Computed values

Q: What does DFT-HSE06 give for Ca2CdAsSb in Cmc2_1?
A: The median energy of optical transitions is 3.745 eV.

Q: What does DFT-r2SCAN give for Fe4Co3Ni9 in R-3m?
A: The bulk modulus K is 210 GPa.

Q: What does r2SCAN+rVV10 give for Mg2CoBr6 in P-31m?
A: The total magnetic moment per atom is 0.33 Bohr magnetons per atom.

Q: What does r2SCAN+D3(BJ) give for P substituting for Se in GeSe2 in C2/m (1 in 24)?
A: The total spin magnetic moment of the cell is 1 Bohr magnetons and the largest on-site spin moment is 0.457 Bohr magnetons.

Q: What does optB86b-vdW give for Tl substituting for In in BiInO3 in R3c (1 in 8)?
A: The theoretical largest eigenvalue gap in the neighborhood of the Fermi level is 2.580 eV and the theoretical highest occupied to lowest unoccupied eigenvalue gap is 2.580 eV.

Q: What does DFT-PBEsol give for the (10-10) surface of Mg5Bi in R32 (4.8 Å film) (remark: doubtful)?
A: The density of electronic states g(E) within roughly 0.2 eV on either side of the Fermi level is 0.387 states/eV per atom.

Q: What does DFT-HSE06 give for the neutral point defect S_Ag in CsMgAgS2 in Cmme (30 atoms per supercell, pure elements as reference) (remark: doubtful: it includes the strain energy of another functional's geometry)?
A: The energy of formation is 1.68 eV.

Task: estimate the PBEsol+SOC result for RbGdO2 in R-3m.
Answer: theoretical energy gap 2.82 eV

Q: What does DFT-PBEsol give for NbPtCuNi3 in R3m (remark: doubtful: the average over energy may be far from the value at the Fermi level itself, and can even change the other way)?
A: The density of electronic states g(E) within roughly 0.4 eV on either side of the Fermi level is 0.693 states/eV per atom.

Q: What does DFT-HSE06 give for a (001) slab of Pd8InSn2 in Immm (thickness t = 6.1 Å) (remark: doubtful: it includes the strain energy of another functional's geometry)?
A: The surface energy is 1.36 J m-2.

Task: estimate the DFT-PBEsol result for AgIn4Bi in Pm.
Answer: lattice constant a 6.505 Å, b 3.382 Å, c-axis length 6.903 Å and conventional unit-cell parameter β 93.94 deg

Q: What does HSE06+D3 give for an atomically thin sheet of Bi2Sb2STe5 in P2/m (2-layer-thick film)?
A: The theoretical direct band gap is 0.861 eV and the directionally averaged hole effective mass (harmonic mean) is 0.564 m₀.

Q: What does DFT-PBEsol give for the point defect Al_Mn in B2 NiMn in Pm-3m (sublattice concentration 1/16)?
A: The substitution energy is -1.54 eV.

Task: estimate the PET-OMat-S (machine-learned potential) result for Ti12Cu3Ni in I4/mmm.
Answer: bulk modulus K 116 GPa

Q: What does DFT-PBEsol give for the neutral point defect V_Au (site 2 of 3) in Ni3Au3InSn5 in P3m1 (36 atoms per supercell, pure elements as reference)?
A: The energy of formation is 1.31 eV.

Task: estimate the SevenNet-l3i5 (machine-learned potential) result for the (11-20) surface of SnGeSeTe in R3m (8.4 Å film).
Answer: surface energy 0.21 J m-2